{"formula": "Ga dangling bond (backed by two As and one O) with added OH near the interface of Al2O3 on cation-terminated In0.5Ga0.5As(001)", "case": "in the In0.5Ga0.5As layer, 0.3 Å from its lower cation-terminated (001) boundary with Al2O3 (interface 2)", "xc": "HSE06", "remark": "one site in one model; the site was built around H, so may be tight; a lower structure may be missing; the passivant also bonds to other atoms; not checked against measurements", "passivation energy relative to molecular O2 and H2, EF at In0.5Ga0.5As mid-gap, negative when exothermic [eV]": -3.02, "reaction energy for defect + H2O → passivated defect + 1/2 H2 (negative if exothermic), Fermi level at midgap of In0.5Ga0.5As [eV]": -0.40}
{"formula": "Ga dangling bond (backed by three N) with added OH near the interface of HfO2 on GaN(0001)", "case": "Ga-face GaN(0001)/HfO2, interface no. 1, 0.7 Å on the GaN side", "xc": "HSE06", "remark": "one site in one model; the site was built around H, so may be tight; a lower structure may be missing; the passivant also bonds to other atoms; its depth differs with its charge; not checked against measurements", "passivation energy relative to molecular O2 and H2, EF at GaN mid-gap, negative when exothermic [eV]": -3.13, "reaction energy for defect + H2O → passivated defect + 1/2 H2 (negative if exothermic), Fermi level at midgap of GaN [eV]": -0.52}